With r²SCAN+rVV10, we obtain for Zr2S3Se (P3m1) a hole mass (harmonic mean over directions) of 0.333 m_e.

Calculations on ordered WSe1.25Te0.75 (P3m1) (-1% uniaxial strain along [1-100]) with DFT (LDA) yield a hole mass (harmonic mean over directions) of 1.042 m_e.

Calculations on GeSi11 (P-4m2) (+1.2% biaxial strain in the (001) plane) with DFT-PBE yield a hole mass (harmonic mean over directions) of 0.204 m_e, an energy relative to the unstrained cell of 2.957 meV/atom and a mean in-plane stress, positive in tension of 1.901 GPa.

Calculations on Bi2ScAlO6 (bismuth scandium aluminum oxide) (P-6m2) with AM05 yield a hole mass (harmonic mean over directions) of 1.408 m_e.